First-principles data

Formula  Symmetry  Functional  Bulk modulus [GPa]  measured
hexagonal WSe₂  P6₃mc, hexagonal  r2SCAN+rVV10  50  WSe2 (P63/mmc): bulk modulus 72 GPa
rhombohedral MoB₃  R3̄m, rhombohedral  DFT-r2SCAN  280  -
tetragonal Ga₄Mn₂Hf  I4/mmm, tetragonal  DFT-r2SCAN  99  -
hexagonal RuMoP₂  P6₃/mmc, hexagonal  DFT-r2SCAN  228  -
monoclinic Zn₂Y₄S  C2/m, monoclinic  DFT-r2SCAN  65  -
hexagonal SnHf₄C₂P  P6̄m2, hexagonal  DFT-r2SCAN  165  -
orthorhombic ZrCuKSe₃  Cmcm, orthorhombic  DFT-r2SCAN  37  -
La2Ni4CuP3  P-4m2  DFT-r2SCAN  140  -
orthorhombic KBC₄O₈  Cmcm, orthorhombic  DFT-r2SCAN  17  -
rhombohedral Pd₉LaBa₂  R3̄m, rhombohedral  DFT-r2SCAN  103  -
orthorhombic AlGa₂Ni₅  Cmmm, orthorhombic  DFT-r2SCAN  189  -
hexagonal InTaTiC  P6̄m2, hexagonal  DFT-r2SCAN  166  -
hexagonal Nb₃AsSe₃  P6₃/m, hexagonal  DFT-r2SCAN  84  -
Tl3Mg2UTe6  C2/m  r2SCAN+rVV10  36  -
tetragonal InCuPt  P4/nmm, tetragonal  DFT-r2SCAN  139  -
tetragonal RuY₂Ca  P4/mmm, tetragonal  DFT-r2SCAN  47  -